First-principles data

Formula	Space group	Functional	Bulk modulus B [GPa]
In3Ag3TeSe5	Cm	PET-OMAD-S (machine-learned potential)	62
BiIn2AgS2	I-4m2	LDA	57
InAgGeS4	I-4	PET-OMat-S (machine-learned potential)	30
PtNi3Ti	Cm	EAM (force field)	165
GaInZnSe3Te	P1	PET-OMAD-S+D3(BJ) (machine-learned potential)	40
CuAuCa	Imm2	HSE06	62
ZnRh3Sr2	R-3m	PBEsol	104
WMgSe4	P2/c	PET-OMAD-S (machine-learned potential)	55